Within r2SCAN+SOC, NaMg4P3 (R-3m) is found to have a spin splitting of the valence band of 0.00 meV, a valence-band spin-splitting coefficient α of 0.00 eV Å, a conduction-band spin splitting of 0.00 meV and a conduction-band spin-splitting coefficient α of 0.00 eV Å. Within r2SCAN, RbK2ScV2O8 (P-3m1) is found to have a formation energy of -2.79 eV/atom. Na2AgAsO4 (Pmn21) was studied in r2SCAN, where its ΔE(VB1–VB2) equals 0.00 eV. Within r2SCAN, CuCoIrS4 (Imma) is found to have a net spin moment of 0.00 μB per atom.